DFT results

Task: estimate the DFT-PBEsol result for Fe4N3 (space group I4/mmm, tetragonal).
Answer: D(E) averaged from about 0.2 eV below to about 0.2 eV above EF 1.072 states/eV per atom, spin polarisation near the Fermi level -42.91 % and highest spin magnetic moment among all atomic sites 1.869 μ_B

Task: estimate the HSE03 result for Sc2MnCdC (space group P4/mmm, tetragonal) (in the Sc2MnAuC lattice) (remark: doubtful).
Answer: D(E) averaged from about 0.2 eV below to about 0.2 eV above EF 0.421 states/eV per atom